Simulation summary

## indium (P4₁32, No. 213), (001) slab, 8.1 Å thick film
r2SCAN+rVV10 results
remark: doubtful
near-Fermi-level density of states (DOS, window half-width ≈ 0.2 eV): 0.404 states/eV per atom

## GaZnZr₄ (P4/mcc, No. 124), (101) slab, 6.1 Å thick film
HSE06 results
near-Fermi-level density of states (DOS, window half-width ≈ 0.2 eV): 0.835 states/eV per atom